First-principles data

anatase TiO2 co-doped with 1 In substituting for Ti and 1 interstitial H per 8 formula units (energetically most favorable arrangement found, no external stress, Cm space group, axes of the anatase parent cell with a ≤ b) was studied in PBEsol (remark: the same calculation in PBEsol on the r2SCAN+rVV10 structure missed its lab check), where its optical permittivity along a equals 6.54, its optical permittivity along b equals 5.89 and its optical permittivity along c equals 5.81.